DFT results

At the r²SCAN+U level, monoclinic Cs2MnP4O12 in P21/c shows a VB1–VB2 splitting in the spin channel of the VBM of 0.00 eV.
According to r²SCAN+U+rVV10, cubic Na6MnBr6Cl2 in Fm-3m has a VB1–VB2 splitting in the spin channel of the VBM of 0.11 eV.
At the r²SCAN+U level, monoclinic CaMnO2Cl in C2/m shows a VB1–VB2 splitting in the spin channel of the VBM of 0.50 eV.
According to r²SCAN, monoclinic KCoTiS3 in P21/m has a VB1–VB2 splitting in the spin channel of the VBM of 0.20 eV.
According to r²SCAN, KRu(PO4)2 in P-1 has a VB1–VB2 splitting in the spin channel of the VBM of 0.00 eV.
According to r²SCAN, tetragonal LaCu2O4 in I41/a has a VB1–VB2 splitting in the spin channel of the VBM of 0.07 eV.
According to r²SCAN+U+rVV10, rhombohedral Mg3MnCl8 in R-3m has a VB1–VB2 splitting in the spin channel of the VBM of 0.19 eV.
At the r²SCAN+rVV10 level, KTl2Br4 in P2/m shows a VB1–VB2 splitting in the spin channel of the VBM of 0.58 eV.